First-principles data

[DD-RSH-CAM] PbFCl-type strontium chloride fluoride, interstitial Cl (Clᵢ) (remark: further charges may be stable): transition level (+/−) above Ev = 3.64 eV, transition level (+/−) below Ec = 5.77 eV